Computed values

Q: What does r2SCAN+rVV10 give for LiAgTe [P4/nmm]?
A: The theoretical band gap is 1.52 eV.

Task: estimate the PBEsol, quasi-harmonic to first order result for potassium lanthanum fluoride [P4/mmm].
Answer: mean linear thermal expansion at 300 K by PBEsol 22.5 10⁻⁶/K, mean Grüneisen parameter at 300 K by PBEsol 1.58, thermal pressure coefficient at 300 K by PBEsol 3.51 MPa/K, thermal expansion along a at 300 K by PBEsol 15.5 10⁻⁶/K, thermal expansion along b at 300 K by PBEsol 15.5 10⁻⁶/K and thermal expansion along c at 300 K by PBEsol 36.5 10⁻⁶/K